DFT results

At the r²SCAN level, zeolite Li-ABW (LiAlSiO$_{4}$·H$_{2}$O) shows a rms displacement at 298 K (O, a) of 0.114 Å, a rms displacement at 298 K (O, b) of 0.109 Å and a rms displacement at 298 K (O, c) of 0.115 Å.
At the r²SCAN level, LaAu$_{2}$O$_{4}$ (space group C2/c) shows a rms displacement at 298 K (O, a) of 0.091 Å, a rms displacement at 298 K (O, b) of 0.082 Å and a rms displacement at 298 K (O, c) of 0.089 Å.
According to r2SCAN+rVV10, C2H12ClNNa2O8P2 (space group P21/m) has a rms displacement at 298 K (Cl, a) of 0.117 Å, a rms displacement at 298 K (Cl, b) of 0.137 Å and a rms displacement at 298 K (Cl, c) of 0.164 Å.
According to r2SCAN+rVV10, CsSnSe$_{2}$S (space group P-1) has a rms displacement at 298 K (Se, a) of 0.135 Å, a rms displacement at 298 K (Se, b) of 0.153 Å, a rms displacement at 298 K (Se, c) of 0.173 Å, a rms displacement at 298 K (S, a) of 0.117 Å, a rms displacement at 298 K (S, b) of 0.137 Å and a rms displacement at 298 K (S, c) of 0.190 Å.
According to r2SCAN+rVV10, ScPSe2S2 (space group P-1) has a rms displacement at 298 K (Sc, a) of 0.100 Å, a rms displacement at 298 K (Sc, b) of 0.108 Å, a rms displacement at 298 K (Sc, c) of 0.136 Å, a rms displacement at 298 K (P, a) of 0.097 Å, a rms displacement at 298 K (P, b) of 0.103 Å and a rms displacement at 298 K (P, c) of 0.128 Å.
At the r2SCAN+rVV10 level, Ba$_{2}$Cd$_{2}$Sb$_{3}$ (space group C2/m) shows a rms displacement at 298 K (Sb, a) of 0.108 Å, a rms displacement at 298 K (Sb, b) of 0.107 Å and a rms displacement at 298 K (Sb, c) of 0.104 Å.
According to r²SCAN, Zn$_{2}$Ge$_{2}$As$_{3}$P (space group C2) has a rms displacement at 298 K (Zn, a) of 0.104 Å, a rms displacement at 298 K (Zn, b) of 0.103 Å, a rms displacement at 298 K (Zn, c) of 0.104 Å, a rms displacement at 298 K (Ge, a) of 0.084 Å, a rms displacement at 298 K (Ge, b) of 0.088 Å and a rms displacement at 298 K (Ge, c) of 0.088 Å.
According to r²SCAN, Sc$_{5}$Si$_{3}$ (space group P6$_{3}$/mcm) has a rms displacement at 298 K (Sc, c) of 0.081 Å, a rms displacement at 298 K (Sc, perpendicular to c) of 0.079 Å, a rms displacement at 298 K (Si, c) of 0.104 Å and a rms displacement at 298 K (Si, perpendicular to c) of 0.070 Å.
At the r²SCAN level, Cu$_{2}$HgSnTeS$_{3}$ (space group Cm) shows a rms displacement at 298 K (S, a) of 0.107 Å, a rms displacement at 298 K (S, b) of 0.111 Å and a rms displacement at 298 K (S, c) of 0.108 Å.
According to r²SCAN, Ca2Sc2Si2O (space group I4/mmm) has a rms displacement at 298 K (O, c) of 0.104 Å and a rms displacement at 298 K (O, perpendicular to c) of 0.068 Å.
According to r2SCAN+U, Sr$_{5}$Cr$_{3}$O$_{12}$F (space group P2$_{1}$) has a rms displacement at 298 K (Sr, a) of 0.103 Å, a rms displacement at 298 K (Sr, b) of 0.086 Å, a rms displacement at 298 K (Sr, c) of 0.104 Å, a rms displacement at 298 K (Cr, a) of 0.082 Å, a rms displacement at 298 K (Cr, b) of 0.082 Å and a rms displacement at 298 K (Cr, c) of 0.083 Å.
According to r2SCAN+rVV10, CaSnI$_{4}$ (space group C2/m) has a rms displacement at 298 K (Ca, a) of 0.168 Å, a rms displacement at 298 K (Ca, b) of 0.133 Å, a rms displacement at 298 K (Ca, c) of 0.141 Å, a rms displacement at 298 K (Sn, a) of 0.169 Å, a rms displacement at 298 K (Sn, b) of 0.139 Å and a rms displacement at 298 K (Sn, c) of 0.146 Å.
At the r²SCAN level, α-niobium dioxide (space group I4$_{1}$/a) shows a rms displacement at 298 K (Nb, c) of 0.059 Å, a rms displacement at 298 K (Nb, perpendicular to c) of 0.059 Å, a rms displacement at 298 K (O, c) of 0.080 Å and a rms displacement at 298 K (O, perpendicular to c) of 0.082 Å.
At the r²SCAN level, FeRuP$_{4}$ (space group P2/m) shows a rms displacement at 298 K (P, a) of 0.053 Å, a rms displacement at 298 K (P, b) of 0.062 Å and a rms displacement at 298 K (P, c) of 0.055 Å.
At the r²SCAN level, yttrium fluoride (space group P-3c1) shows a rms displacement at 298 K (Y, c) of 0.067 Å, a rms displacement at 298 K (Y, perpendicular to c) of 0.073 Å, a rms displacement at 298 K (F, c) of 0.101 Å and a rms displacement at 298 K (F, perpendicular to c) of 0.102 Å.
According to r²SCAN, barium carbonate (space group C2/c) has a rms displacement at 298 K (O, a) of 0.158 Å, a rms displacement at 298 K (O, b) of 0.133 Å and a rms displacement at 298 K (O, c) of 0.155 Å.
According to r2SCAN+U, chromium(III) fluoride (space group R-3c) has a rms displacement at 298 K (Cr, c) of 0.066 Å, a rms displacement at 298 K (Cr, perpendicular to c) of 0.070 Å, a rms displacement at 298 K (F, c) of 0.098 Å and a rms displacement at 298 K (F, perpendicular to c) of 0.094 Å.
At the r²SCAN level, NaErO$_{2}$ (space group R-3m) shows a rms displacement at 298 K (Na, c) of 0.095 Å, a rms displacement at 298 K (Na, perpendicular to c) of 0.114 Å, a rms displacement at 298 K (Er, c) of 0.078 Å, a rms displacement at 298 K (Er, perpendicular to c) of 0.056 Å, a rms displacement at 298 K (O, c) of 0.080 Å and a rms displacement at 298 K (O, perpendicular to c) of 0.073 Å.
At the r2SCAN+rVV10 level, BaSrS2 (space group P4/nmm) shows a rms displacement at 298 K (Ba, c) of 0.099 Å, a rms displacement at 298 K (Ba, perpendicular to c) of 0.092 Å, a rms displacement at 298 K (Sr, c) of 0.092 Å, a rms displacement at 298 K (Sr, perpendicular to c) of 0.105 Å, a rms displacement at 298 K (S, c) of 0.100 Å and a rms displacement at 298 K (S, perpendicular to c) of 0.102 Å.
According to r2SCAN+U, SrZnNiF$_{6}$ (space group P-31c) has a rms displacement at 298 K (Sr, c) of 0.083 Å, a rms displacement at 298 K (Sr, perpendicular to c) of 0.104 Å, a rms displacement at 298 K (Zn, c) of 0.110 Å, a rms displacement at 298 K (Zn, perpendicular to c) of 0.091 Å, a rms displacement at 298 K (Ni, c) of 0.103 Å and a rms displacement at 298 K (Ni, perpendicular to c) of 0.087 Å.
According to r²SCAN, MgSiP2 (space group Pna21) has a rms displacement at 298 K (Mg, a) of 0.111 Å, a rms displacement at 298 K (Mg, b) of 0.101 Å, a rms displacement at 298 K (Mg, c) of 0.109 Å, a rms displacement at 298 K (Si, a) of 0.082 Å, a rms displacement at 298 K (Si, b) of 0.083 Å and a rms displacement at 298 K (Si, c) of 0.082 Å.
According to r²SCAN, BaAuSeF (space group Cmme) has a rms displacement at 298 K (Ba, a) of 0.101 Å, a rms displacement at 298 K (Ba, b) of 0.105 Å, a rms displacement at 298 K (Ba, c) of 0.117 Å, a rms displacement at 298 K (Au, a) of 0.165 Å, a rms displacement at 298 K (Au, b) of 0.138 Å and a rms displacement at 298 K (Au, c) of 0.122 Å.
According to r2SCAN+U, potassium cobalt formate (space group C2/c) has a rms displacement at 298 K (H, a) of 0.259 Å, a rms displacement at 298 K (H, b) of 0.201 Å, a rms displacement at 298 K (H, c) of 0.245 Å, a rms displacement at 298 K (C, a) of 0.134 Å, a rms displacement at 298 K (C, b) of 0.122 Å and a rms displacement at 298 K (C, c) of 0.129 Å.
According to r2SCAN+rVV10, Y$_{4}$GeTe$_{4}$ (space group C2/m) has a rms displacement at 298 K (Y, a) of 0.091 Å, a rms displacement at 298 K (Y, b) of 0.087 Å, a rms displacement at 298 K (Y, c) of 0.091 Å, a rms displacement at 298 K (Ge, a) of 0.083 Å, a rms displacement at 298 K (Ge, b) of 0.079 Å and a rms displacement at 298 K (Ge, c) of 0.083 Å.